{"compound": "tetragonal TaW3", "space_group": "P42/mmc", "method": "EAM (force field)", "lowest ω_opt(Γ) (< 0 if imaginary) [cm^-1]": 99.07}